Computed values

Compound & Space group & Theory & V/N [Å³ per atom] \\
\hline
Pd2AgZn & P4/mmm & MACE-MPA-0 (machine-learned potential) & 15.6 \\